Calculated properties

[PBEsol+D3(BJ)] ordered In0.75Ga0.25N in Pm, No. 6, V_Ga[0] defect, 32-site supercell, all Δμ = 0 relative to the elemental phases (remark: doubtful: it includes the strain energy of another functional's geometry): formation energy E_f = 7.29 eV
[DFT-PBEsol] NaSb2 in Fd-3m, No. 227, V_Na[0] defect, 48-atom simulation cell, Sb-rich chemical potentials (remark: doubtful: the cell's symmetry or starting geometry may have kept it from a lower structure): formation energy E_f = 0.83 eV
[PET-MAD-S 1.6 (machine-learned potential)] ordered Sn0.5Ge0.5Se2 in P-3m1, No. 164, Ge_Sn[0] defect, 36-site supercell, all Δμ = 0 relative to the elemental phases (remark: doubtful: it includes the strain energy of another functional's geometry): formation energy E_f = 0.76 eV
[PBE+D3(BJ)] ordered Al0.75In0.25N in Pm-3m, No. 221, V_In[0] defect, 32-site supercell, all Δμ = 0 relative to the elemental phases (remark: doubtful: it includes the strain energy of another functional's geometry): formation energy E_f = 1.88 eV
[SevenNet-0 (machine-learned potential)] Hf2ReIr in Fm-3m, No. 225, O_i[0] defect, 32-site supercell, all Δμ = 0 relative to the elemental phases: formation energy E_f = -0.34 eV
[DFT-r2SCAN] Mg4HfZrO8 in C2/m, No. 12, Hf_Mg[0] defect (4-fold site), 28-site supercell, all Δμ = 0 relative to the elemental phases: formation energy E_f = 2.32 eV
[DFT-PBEsol] Zn2SnGeO6 in R3, neutral Sn vacancy, 40-atom cell, from the pure elements: formation energy E_f = 9.33 eV
[PET-OMat-S (machine-learned potential)] MgCdSn2O6 in R3, No. 146, V_Sn[0] defect (site 2 of 2), 40-site supercell, all Δμ = 0 relative to the elemental phases: formation energy E_f = 10.03 eV
[DFT-PBE] SiO2 (silicon(IV) oxide) in I4/mcm, No. 140, Si_i[0] defect, 24-atom simulation cell, Si-rich chemical potentials (remark: doubtful: it includes the strain energy of another functional's geometry): formation energy E_f = 4.22 eV
[SevenNet-l3i5 (machine-learned potential)] Mg2InAl3O8 in Cm, No. 8, V_O[0] defect (site 7 of 8), 56-site supercell, all Δμ = 0 relative to the elemental phases: formation energy E_f = 6.94 eV
[DFT-PBE] ordered Ge0.5Si2.5N4 in I-4, No. 82, Ge_Si[0] defect (site 2 of 2), 28-site supercell, all Δμ = 0 relative to the elemental phases: formation energy E_f = 2.26 eV
[DFT-PBEsol] K2NiF4 (dipotassium nickel tetrafluoride) in Fmmm, No. 69, V_K[0] defect, 28-site supercell, all Δμ = 0 relative to the elemental phases: formation energy E_f = 3.93 eV